Simulation summary

| crystal | case | method | remark | result |
|---|---|---|---|---|
| α-cristobalite SiO2(101) with 4.9 Si-CH3 per nm² | etch step (*O)3Si(CH3) + HF(g) → (*O)3SiF + CH4(g) (HF replacing CH3), cell area 1.63 nm² | RPBE//r²SCAN+rVV10 | r2SCAN+rVV10 missed its lab check on barriers | activation energy from the adsorbed state 2.08 eV; transition-state energy relative to the separated reactants 1.88 eV; energy barrier of the back reaction from the adsorbed products 3.49 eV |
| Si(001)-(2×1):Cl with rebonded SB steps | reaction Ge2H6(g) + Cl* → GeH3* + GeH3Cl(g) (exchange with a surface group; the two bonds swap partners) at a surface Si atom that is rebonded to a step, surface supercell of 4.73 nm² | RPBE//r²SCAN+rVV10 | not checked against measurements | activation energy from the adsorbed state 2.68 eV; transition-state energy relative to the separated reactants 2.97 eV; overall activation energy, largest rise from any state to a later one, with desorption included 2.97 eV |